First-principles data

[r²SCAN] La_Si at the SiO2/4H-SiC(0001) interface, 1.74 x 10^14 cm^-2 (remark: includes band bending; an idealized interface; this method failed its lab check): ΔV_dopant (electron energy, SiO2 − SiC) = -1.14 eV
[r²SCAN] In_Si at the abrupt SiO2/Si(111) interface, 0.49 x 10^14 cm^-2 (remark: includes band bending; an idealized interface; this method failed its lab check): ΔV_dopant (electron energy, SiO2 − Si) = 0.05 eV
[r²SCAN] Al_Si at the abrupt SiO2/Si(001) interface, 0.42 x 10^14 cm^-2 (remark: includes band bending; an idealized interface; this method failed its lab check): ΔV_dopant (electron energy, SiO2 − Si) = 0.23 eV
[HSE06] Si(001)/SiO2 interface with a dimer and interstitial Na, 1.69 x 10^14 cm^-2 (remark: includes band bending; an idealized interface; this method failed its lab check): ΔV_dopant (electron energy, SiO2 − Si) = -1.51 eV
[r²SCAN] As substituting for Ge or Si at the SiO2/Si0.75Ge0.25(001) interface, 1.66 x 10^14 cm^-2 (remark: a nearly equal site gives another shift; includes band bending; an idealized interface; this method failed its lab check): ΔV_dopant (electron energy, SiO2 − Si0.75Ge0.25) = -0.84 eV
[HSE06] As in place of Si at the interface of SiO2 on Si(110), abrupt model, 1.59×10¹⁴ per cm² (remark: a nearly equal site gives another shift; includes band bending; an idealized interface; this method failed its lab check): ΔV_dopant (electron energy, SiO2 − Si) = -0.49 eV
[r²SCAN] Ga_Si substitutional defect at the Si(111)-SiO2 interface, graded-interface model, 0.49 x 10^14 cm^-2 (remark: includes band bending; an idealized interface; this method failed its lab check): ΔV_dopant (electron energy, SiO2 − Si) = 0.15 eV
[r²SCAN] N_Si at the abrupt SiO2/Si(111) interface, 1.95 x 10^14 cm^-2 (remark: another sort of site lies lower; includes band bending; an idealized interface; this method failed its lab check): ΔV_dopant (electron energy, SiO2 − Si) = -0.31 eV
[r²SCAN] interstitial Cl at the interface between SiO2 and Si(001), modelled as abrupt, 0.42 x 10^14 cm^-2 (remark: another sort of site lies lower; a nearly equal site gives another shift; includes band bending; an idealized interface; this method failed its lab check): ΔV_dopant (electron energy, SiO2 − Si) = 0.32 eV
[r²SCAN] B substituting for Ge or Si at the SiO2/Si0.75Ge0.25(001) interface, 0.83 x 10^14 cm^-2 (remark: includes band bending; an idealized interface; this method failed its lab check): ΔV_dopant (electron energy, SiO2 − Si0.75Ge0.25) = 0.34 eV